First-principles data

When the recoil ejection of SiH2F from the surface of H-passivated Si(111) (initially one H per top-layer Si) with HF added at a coverage of 3.5 nm⁻² (outward momentum normal to the surface imparted to the entire SiH2F moiety, attached via 1 Si–Si bond with its Si lying 0.64 Å beneath the topmost atom, 1.15 nm² simulation cell, 0 K) is calculated with r2SCAN meta-GGA (remark: this method missed its lab check on differences between elements' cohesive energies), the energy to remove a neutral SiH2F fragment to infinity without any relaxation is 2.99 eV. When the recoil ejection of GeO from the surface of pristine Ge(100) in the p(2×2) buckled-dimer reconstruction after an uptake of 18.8 O atoms nm⁻² (collective kick of the GeO unit (shared ligands in) along the surface normal, outward, 3 Ge–O and 1 O–Ge bonds to the surface, Ge at −1.11 Å relative to the highest atom, 1.28 nm² cell, 0 K) is calculated with r2SCAN+rVV10 on r2SCAN geometries (remark: the same calculation in r2SCAN missed its lab check on differences between elements' cohesive energies), the energy to remove a neutral GeO fragment to infinity without any relaxation is 11.45 eV.